Calculated properties

Compound  Symmetry  Functional  E_mix (ref. Sr₂Au₂AsBi and Sr₂Au₂PBi, both P6̄m2) [meV per atom]
ordered Sr₂Au₂As₀.₅P₀.₅Bi  Imm2  PBEsol  -1.869